The point defect V_Ga^{0} (site 2 of 3) in Ga2InAs3 [Pmm2] (calculated in a cell of 24 atoms) was studied in r²SCAN, where its mean outward relaxation of the nearest neighbours around the defect equals -0.270 Å and its largest displacement magnitude among host-lattice atoms equals 0.452 Å.